First-principles data

crystal  method  remark  result
Al(CH3)Cl2* → AlCl2* + CH3* on Mo(321)  RPBE//rev-vdW-DF2  -  activation energy from the adsorbed reactant 0.37 eV; transition-state energy relative to the gas-phase reactant -1.45 eV
cyclo[CCHCHCHCHCH]_ad → CHCHCHCCHCH_ad on the (10-11) surface of Ru  optB88-vdW//rev-vdW-DF2  the same calculation in rev-vdW-DF2 missed its lab check  activation energy from the adsorbed reactant 1.12 eV